Simulation summary

With PET-OMAD-S (machine-learned potential), we obtain for a neutral vacant zinc site (Va_{Zn}) in Sc5Pd4Zn (space group P4/mmm) (40-site supercell, all Δμ = 0 relative to the elemental phases) an E_f of 1.58 eV.

With r²SCAN, we obtain for a nitrogen dopant on an oxygen site (N_{O}) (next to 1 Ir) in La2IrO5 (space group I-4) (substituted fraction x = 1/20) a cell length a of 9.094 Å, a unit cell dimension c of 5.805 Å, an average distance from the dopant atom to the nearest neighboring atom of 1.713 Å and a relative variation of the volume per atom of 0.627 %.

Calculations on AgIn5Se8 (space group P-42m) with WC yield a ΔH_f of -0.46 eV per atom.

With GFN1-xTB (tight binding), we obtain for LiAgCu16 (space group C2/m) an energy relative to the composition-weighted average of LiCu8 and AgCu8 in their I4/mmm forms of -3.286 meV atom⁻¹.

With PBEsol, we obtain for a neutral O vacancy (site 4 of 8) in Ti3SiO8 (space group Pm) (24-atom cell, from the pure elements) an E_f of 4.85 eV.

Calculations on an AuCu3-type YbSn3(111) slab (8.0-Å-thick slab) with r²SCAN yield a surface energy per unit area of 0.56 J/m².

With r²SCAN, we obtain for Sc substituting for Nb in LiNbO2 (space group P63/mmc) (1 in 8) (remark: doubtful: the moment doesn't fit the electron count, so bands are partly filled on this k-mesh) a total magnetic moment per cell of 1.01 μ_B and a maximum local spin moment of 0.174 μ_B.

With WC, we obtain for Sr2HfBiO6 (space group P21/c) (remark: doubtful: a missing or small moment may come from starting with too little spin, or none) a D(E) averaged from about 0.4 eV below to about 0.4 eV above E_F of 0.216 states/eV per atom.

Calculations on neutral titanium on the tantalum site (Ti_{Ta}) (site 2 of 3) in Ta2TiC3 (space group Pmmm) (48-site supercell, all Δμ = 0 relative to the elemental phases) with HSE06 (remark: doubtful: it includes the strain energy of another functional's geometry) yield an E_f of -0.53 eV.

Calculations on P substituting for Te in KMgTlSiTe4 (space group I222) (1 in 16) with HSE06 yield a cell length a of 7.054 Å, a lattice parameter b of 8.538 Å, a unit cell dimension c of 8.669 Å, an average distance from the dopant site to its 2 nearest neighbors of 2.412 Å and a relative variation of the volume per atom of -0.422 %.

With PBEsol, we obtain for In substituting for Zr in monoclinic ZrO2 (space group P21/c) (1 in 16) (remark: doubtful) a total magnetic moment per cell of 0.368 μ_B and a maximum local spin moment of 0.037 μ_B.

With PBEsol, we obtain for Zr2NbCN2 (space group P-3m1) a ΔH_f of -1.37 eV per atom.